r²SCAN with a full core hole gives the mean spectrum of 8 random O atoms in amorphous Ga-Zn-O with Ga:Zn = 1:5 (no defects, quench #6, broadening = 1 eV, energy calibrated to expt. ZnO peak) (remark: not checked against measurements; a learned potential made the glass) a cross-section at the top of the only O K-edge NEXAFS peak of 1.09 Mb.
HSE06 ΔSCF on r²SCAN geometries gives an aluminum dopant on a silicon site neighboring an oxygen dopant on a carbon site in 4H-SiC (4H polytype, charge +1, on the Si site with 4 C at 1.88 to 1.89 Å and the C site with 4 Si at 1.88 to 1.90 Å, atom: O with 3 Si at 1.95 to 1.97 Å and 1 Al at 2.07 Å, part of the defect) (remark: such values missed their lab check) a ΔEB(O 1s) relative to O_C (q = +2) of -0.39 eV.
HSE06 on r²SCAN geometries gives a Ga atom (with a share of the trapped electrons; neighbours O at 1.90, 1.94 and 1.96 Å; nearest metal Ga at 2.45 Å; 2.54 Å from the defect) at interstitial H (charge -1; as a hydroxyl; nearest metals Ga at 2.4 Å, Ga at 2.5 Å, Ga at 2.7 Å, Ga at 2.9 Å and Ga at 3.2 Å) in glassy Ga2O3 (remark: such values missed their lab check; a learned potential made the glass; metals trap two of the electrons; includes a lasting rearrangement of the glass) a ⁷¹Ga quadrupole coupling constant (C_Q) of -24.6 MHz and an asymmetry ηQ of the quadrupole coupling tensor of 0.82.
RPBE predicts that an O vacancy near the SiO2/4H-SiC interface on the polar basal-plane faces (3.1 Å into the amorphous SiO2 from interface 1, the Si face, (0001), of 4H-SiC against SiO2, total charge 0, reaction: Si-Si + NH3 → Si-NH2 + H-Si) (remark: one path at one site in one model; the bonds that change differ from those named; an end point may not be fully relaxed; the products have a lower arrangement; not checked against measurements) has a back-reaction barrier, Eb,rev of 1.99 eV.
rev-vdW-DF2//r²SCAN+rVV10 gives the reaction NH2* → NH* + H* (ligand's decomposition on a metal; following NH3 → NH2* + H) on bare Rh(111) (0.99 nm² cell) (remark: not checked against measurements; its electronic state is in doubt; r2SCAN+rVV10's magnetism here may be an artefact) a ΔE_rxn of -0.19 eV.
r²SCAN+rVV10 predicts that the band of the C-C stretch of CH bonded to two C and Pt (the 2nd highest in wavenumber of 3 such; one mode per cell) at the reacting site after the step Pt(MeCp)Me3 → C9H15Pt* + H* (Pt(MeCp)Me3 dissociates at a C-H bond of the ring's methyl) on clean Ir(111) surface (lateral cell size 1.0 nm²) (remark: not checked against measurements; the product may have lower forms) has an integrated IR absorption intensity per cell, polarised along the surface normal of 4.2 km/mol.
DFT-r2SCAN predicts that MgZnO2 (Pmc21) with Sb on 6.25% of the Zn sites (1.3×10²¹ cm⁻³) (ordered alloy, periodic array of neutral dopants, at the undoped r2SCAN lattice, site symmetry m, no spin-orbit coupling) (remark: the same calculation in HSE06 missed its lab check; another form is close in energy, and other methods may prefer it) has an a-axis optical effective mass of the pure host with the Fermi level rigidly shifted to give the same electron density of 0.496 m_0, an optical mass for E ∥ b in the rigid-band model of the undoped crystal at matched electron density of 0.516 m_0 and an electron optical mass parallel to c for the rigid-band host at equal carrier concentration of 0.505 m_0.
RPBE on rescaled r²SCAN geometries predicts that Br at a vacancy trap on the Sc sublattice of ScAl3 (Pm-3m) (nearest neighbors of Br: 12 Al) (remark: not checked against measurements) has a ZPE-uncorrected E_bind(Br_i–vacancy) with attraction taken as positive of 2.39 eV and a Br–vacancy binding energy (relative to interstitial Br, positive for attraction, with r2SCAN ZPE correction) of 2.39 eV.